Calculated properties

- Pb5SeTe4 in R-3m, rhombohedral, under uniaxial strain of -3% in the [11-20] direction: GGA-PBEsol c-axis lattice parameter 55.89 Å, ρ 8.431 g/cc, ⟨dNN⟩ 3.154 Å, shortest center-to-vertex distance in the Pb coordination polyhedron 3.057 Å, maximum first-shell bond length around lead 3.216 Å, mean ε_trans 0.990 %
- Cu5In3O4 in C2/m, monoclinic, at 5 GPa: GGA-PBE (remark: doubtful) c-axis lattice parameter 7.309 Å